DFT results

Calculations on MoO2Br2 adsorbed on bare TiN(100) (1.16 nm² cell) with transition-state theory on rev-vdW-DF2//r²SCAN+rVV10 (remark: not checked against measurements) yield an Arrhenius desorption activation energy of the intact molecule at 250 °C of 4.05 eV, a log10 of the rate coefficient for molecular desorption in s⁻¹ at 150 °C of -29.5, a log10 of the rate coefficient for molecular desorption in s⁻¹ at 250 °C of -20.3, a log10 of the rate coefficient for molecular desorption in s⁻¹ at 350 °C of -14.0 and a log10 of the rate coefficient for molecular desorption in s⁻¹ at 450 °C of -9.5.

With r²SCAN+rVV10, we obtain for wurtzite-structure AlN containing 16.7 at.% magnesium and 16.7 at.% hafnium relative to total cations ((0001) film, ε_xx = ε_yy = 0%, single SQS cell (Al32Mg8Hf8N48)) (remark: not checked against measurements) a low-frequency dielectric constant for E ⊥ c, clamped cell of 8.90 and a static relative permittivity ε_r along c at constant strain of 11.94.

With HSE06 ΔSCF on r²SCAN+rVV10 geometries, we obtain for an O atom (in C5HF6O2; bonded to C) of reacted hexafluoroacetylacetone (enol) (split into C5HF6O2 (on Si) and H (on O)) on dried a-SiO2 slab with a free OH coverage of 1.4 nm⁻² and strained Si exposed at the surface (coverage 0.69 × 10¹⁴ cm⁻²) (remark: its lab check passed, but had no case like this; one small patch, and a learned potential made the glass; the surface is metastable, as it has a lower form; other products may be lower) an O 1s core ionization energy (relative to the vacuum level of the surface with no adsorbate, calibrated using one experimental peak) of 537.92 eV and an O 1s binding energy shift relative to the substrate peak of -0.24 eV.

Calculations on Ti-doped t-Hf0.5Zr0.5O2 (P42/nmc, 6.25% Ti on cation sites) (on a (111) polar-phase template at 0% epitaxial strain, in its own energetically favored orientation, one Hf15Zr15Ti2O64 quasirandom configuration) with r²SCAN+rVV10 yield an average Bader charge of Ti of 2.34 e, an average Bader charge of Hf of 2.73 e, an average Bader charge of Zr of 2.70 e and an average Bader charge of O of -1.35 e.

With r²SCAN+rVV10, we obtain for a single Ru adatom on one layer of pseudomorphic Au on W(110) (remark: this method missed its lab check on metal adatoms; the added element's arrangement is assumed) an adatom binding energy relative to the free atom (negative = bound) of -3.616 eV.

Calculations on the reaction O-H* + HfCl4 → O-HfCl3* + HCl at a full inhibitor layer of bis(dimethylamino)dimethylsilane (bound by SiMe2(NMe2)2 + H* → SiC4H12N* + C2H7N; 1.7 per nm²), less one molecule per cell, on amorphous HfO2 with 6.7 OH/nm² (in-plane cell area 1.19 nm², pressure of the gas 10 Pa) with transition-state theory on rev-vdW-DF2//r²SCAN+rVV10 (remark: not checked against measurements; from a constrained structure, not a true saddle; one patch of a glass that a learned potential made; the true top may be higher; with estimated vibrations) yield a log10(r_net / s⁻¹) per site at 150 °C, competing reactions neglected of 3.9, a log10(r_net / s⁻¹) per site at 250 °C, competing reactions neglected of 4.1 and a log10(r_net / s⁻¹) per site at 350 °C, competing reactions neglected of 4.1.

With r2SCAN, we obtain for antipolar orthorhombic Pbca ZrO2 with a germanium cation fraction of 6.25% (on a (111) polar-phase template at +3% epitaxial strain, in its own energetically favored orientation, one Zr30Ge2O64 quasirandom configuration) (remark: not checked against measurements) a smallest pseudocubic lattice constant of 5.108 angstrom, an intermediate axis length of the pseudocubic unit cell of 5.206 angstrom and a long-axis lattice parameter of the pseudocubic cell of 5.284 angstrom.

Calculations on gaseous SbH2Me (name: dihydrido(methyl)antimony) with binary-encounter-Bethe (BEB) theory on Hartree-Fock orbitals with an ωB97M-V threshold (remark: not checked against measurements) yield an electron-impact ionization rate constant (Maxwellian EEDF, T_e = 2 eV) of 3.9e-16 m³/s, an electron-impact ionization rate constant (Maxwellian EEDF, T_e = 3 eV) of 2.7e-15 m³/s, an electron-impact ionization rate constant (Maxwellian EEDF, T_e = 5 eV) of 1.6e-14 m³/s and an electron-impact ionization rate constant (Maxwellian EEDF, T_e = 10 eV) of 7.1e-14 m³/s.